Simulation summary

| Compound | Case | Method | Remark | Standard deviation over sites of the formation energy (charge 0) [eV] |
|---|---|---|---|---|
| doubly H-occupied O vacancy in amorphous InGaZnO$_{4}$ | Fermi level at the CB minimum, reservoirs ½O$_{2}$ and ½H$_{2}$ | r²SCAN | a learned potential made the glass; not checked against measurements; some of its traps are shallow in r2SCAN, and may ionise in a larger cell | 0.43 |